chalcopyrite BeSnP₂, wavelength: 450, thickness: 1000, diameter: 30, bias: 2, gap: HSE06, bands: semilocal; HSE06, with r2SCAN's spin-orbit correction; computed band gap in the photodiode: 1.61 eV